Computed values

TASK run on H interstitial near the interface of SiO2 on the (0001) and (000-1) faces of 4H-SiC, model 3, 5.0 Å into the amorphous SiO2 from interface 1, the Si face, (0001), of 4H-SiC against SiO2, bonded to 1 O at charge +1, bonded to 1 Si at charge -1 (remark: one site in one model; the same calculation in HSE06 missed its lab check) finished: transition level above valence band of 4H-SiC (+1/-1) = 1.64 eV